Compound & Space group & System & Method & Remark & Calculated bandgap energy [eV] \\
\hline
Ge4RuP4 & P1 & - & HSE12s & - & 2.1 \\
LiSeO3F & C2/m & in the unit cell of LiSO3F & HSE06+D3(BJ) & - & 6.1 \\
CaAg2Te2 & P-3m1 & - & MS2 & - & 1.2 \\
Fr3CsPt2H4 & Amm2 & - & HSE06 & - & 2.1 \\
CdHg2Zn2S5 & Imm2 & in the unit cell of CdHg2Zn2Se5 & r2SCAN0 & - & 2.0 \\
Y3IrZn2Al3 & P-62m & - & PBEsol & - & 0.0 \\
RuNiZn2 & P4/mmm & - & HSE06 & - & 0.0 \\
CaLiAs & I4/mmm & - & HSE06 & doubtful & 0.3 \\